Computed values

* Hf2N2Se [#71]: optB86b-vdW bulk modulus 134 GPa
* MoAu3Te4 [#215]: MACE-MPA-0 (machine-learned potential) longitudinal speed of sound in a polycrystal 1.961 km/s, transverse speed of sound in a polycrystal 0.980 km/s, elastic Debye temperature 104.3 K
* Ba4CoAu [#12]: GGA-PBEsol (remark: without LO-TO splitting) highest zone-center phonon 101 cm-1
* CuSiAsS [#160]: HSE volume 19.2 Å³/atom